Calculations on the (100) facet of SrRuPF [P4/nmm, tetragonal] (8.0 Å slab) with r2SCAN+SOC yield a density of states within about 0.2 eV of the Fermi level of 0.306 states/eV per atom.
Calculations on Y₂ZrP₃ (yttrium zirconium phosphide) [I4/mmm, tetragonal] with HSEsol+SOC yield a density of states within about 0.2 eV of the Fermi level of 0.222 states/eV per atom.
With r2SCAN, we obtain for the (010) facet of MgRh₂Zn₃ intermetallic [P2₁/m, monoclinic] (8.1 Å slab) a density of states within about 0.2 eV of the Fermi level of 0.446 states/eV per atom.
Calculations on the (101̄0) facet of Ti₂Co₃Ga intermetallic [P3̄m1, trigonal] (10.6 Å slab) with PBEsol yield a density of states within about 0.2 eV of the Fermi level of 0.781 states/eV per atom, a spin polarisation near the Fermi level of 11.76 % and a largest spin moment on one atom of 0.539 μB.
With r2SCAN, we obtain for the (010) surface of V5Ir [Cmmm] (18.7 Å film) a density of states within about 0.2 eV of the Fermi level of 0.898 states/eV per atom.
With r2SCAN, we obtain for the (010) facet of NbW₂Mo intermetallic [Immm, orthorhombic] (4.5 Å slab) a density of states within about 0.2 eV of the Fermi level of 1.178 states/eV per atom.
With r2SCAN+D4, we obtain for the (100) facet of In₃AsSb₂ [C2/m, monoclinic] (9.1 Å slab) a density of states within about 0.2 eV of the Fermi level of 0.379 states/eV per atom.
Calculations on the (101) facet of Y₅PdCu₄ intermetallic [P4/mmm, tetragonal] (10.1 Å slab) with PBEsol yield a density of states within about 0.2 eV of the Fermi level of 0.760 states/eV per atom.
Calculations on Si₃C₂Ge [Cm, monoclinic] with r2SCAN yield a density of states within about 0.2 eV of the Fermi level of 0.165 states/eV per atom.
Calculations on the (112̄0) facet of Y₂InP (yttrium indium phosphide) [R3̄m, rhombohedral] (3.9 Å slab) with r2SCAN (remark: doubtful) yield a density of states within about 0.2 eV of the Fermi level of 0.694 states/eV per atom.
Calculations on the (112̄0) facet of CaNiSi₂ (calcium nickel silicide) [P6₃/mmc, hexagonal] (5.8 Å slab) with LDA (remark: doubtful) yield a density of states within about 0.2 eV of the Fermi level of 0.614 states/eV per atom.
Calculations on a (010)-oriented film of Ni₅Si (nickel silicide) (approx. thickness 11 Å, Co instead of the outermost Ni) with HSE12s yield a density of states within about 0.2 eV of the Fermi level of 0.242 states/eV per atom, a spin polarisation near the Fermi level of 15.87 % and a largest spin moment on one atom of 2.248 μB.